Calculated properties

Y4PSbBi2 (P2/m) was studied in HSE, where its density of states within about 0.4 eV of the Fermi energy equals 0.115 states/eV per atom.
Within HSEsol, TaTiRh4Al6 (I4/mmm) is found to have a density of states within about 0.4 eV of the Fermi energy of 0.255 states/eV per atom.
Pd3Na2 (C2/m) was studied in HSE, where its density of states within about 0.4 eV of the Fermi energy equals 0.303 states/eV per atom.
ThCr2Si2-type Ir2GdSi2 (+1% biaxial strain in the (001) plane) was studied in MGGAC, where its density of states within about 0.4 eV of the Fermi energy equals 0.294 states/eV per atom and its largest local magnetic moment (spin contribution) equals 6.888 μ_B.